compound & symmetry & functional & result \\
\hline
Ge4Si7Sn & P3m1 & GFN1-xTB (tight binding) & C44 30.62 GPa; Hill-averaged Poisson ratio 0.299; empirical-model Hv 5.359 GPa; longitudinal sound velocity v_l (polycrystalline) 5.874 km/s; transverse sound velocity v_t of the polycrystalline aggregate 3.144 km/s; Θ_D (elastic) 365.8 K \\
potassium scandium thallium iodide K2ScTlI6 & R3 & PET-MAD-S 1.6+D3(BJ) (machine-learned potential) & C44 7.01 GPa; Hill-averaged Poisson ratio 0.330; longitudinal sound velocity v_l (polycrystalline) 2.093 km/s; transverse sound velocity v_t of the polycrystalline aggregate 1.055 km/s; Θ_D (elastic) 100.4 K \\
Lu3Co2Zn intermetallic & P4/mmm & PET-OMat-S (machine-learned potential) & C44 45.09 GPa; Hill-averaged Poisson ratio 0.271; longitudinal sound velocity v_l (polycrystalline) 3.492 km/s; transverse sound velocity v_t of the polycrystalline aggregate 1.958 km/s; Θ_D (elastic) 244.1 K \\
scandium zirconium nitride Sc8ZrN6 & R-3 & MACE-MPA-0 (machine-learned potential) & C44 47.72 GPa; Hill-averaged Poisson ratio 0.247; longitudinal sound velocity v_l (polycrystalline) 7.352 km/s; transverse sound velocity v_t of the polycrystalline aggregate 4.262 km/s; Θ_D (elastic) 580.0 K \\
V3Rh2Pt intermetallic & P4/mmm & MACE-MPA-0 (machine-learned potential) & C44 111.4 GPa; Hill-averaged Poisson ratio 0.302; longitudinal sound velocity v_l (polycrystalline) 5.728 km/s; transverse sound velocity v_t of the polycrystalline aggregate 3.051 km/s; Θ_D (elastic) 422.1 K \\
magnesium nickel arsenide Mg2Ni3As & R-3m & PET-OMat-S (machine-learned potential) & C44 52.53 GPa; Hill-averaged Poisson ratio 0.281; longitudinal sound velocity v_l (polycrystalline) 5.704 km/s; transverse sound velocity v_t of the polycrystalline aggregate 3.148 km/s; Θ_D (elastic) 435.6 K \\
AlB2LaO6 & R-3 & MACE-MPA-0 (machine-learned potential) & C44 43.22 GPa; Hill-averaged Poisson ratio 0.329; longitudinal sound velocity v_l (polycrystalline) 7.208 km/s; transverse sound velocity v_t of the polycrystalline aggregate 3.635 km/s; Θ_D (elastic) 550.5 K \\
niobium gallium carbide Nb2GaC & R3m & PET-OMAD-S (machine-learned potential) & C44 117.5 GPa; Hill-averaged Poisson ratio 0.259; longitudinal sound velocity v_l (polycrystalline) 6.205 km/s; transverse sound velocity v_t of the polycrystalline aggregate 3.536 km/s; Θ_D (elastic) 483.8 K \\